lone Ta adatom on TiN(111) with a complete NH adlayer where the next N atoms would sit | RPBE (remark: the same calculation in r2SCAN+rVV10 missed its lab check on barriers; the adatom is metastable, as it's lower once it enters or rearranges the surface; it may sink or react before it hops; it has partly or wholly broken a bond of the surface; an idealized termination) | hopping diffusion barrier in the second easiest direction 1.756 eV